B2V (P-3m1), tellurium substituting for boron (Te_{B}), substituted fraction x = 1/36 / optB88-vdW / density of states within about 0.4 eV of the Fermi level 0.487 states/eV per atom
IrPTe (Pmn21), (100) surface, 9.6 Å film / r²SCAN / surface energy 1.39 J/m²
Hg2STe2Zn (I-4m2) / HSE / mean electron mass 0.05 electron masses
InLiO6Pb2 (R3), neutral missing lead atom (VPb) (site 2 of 2), 30 atoms per supercell, pure elements as reference / r²SCAN / defect formation energy 9.25 eV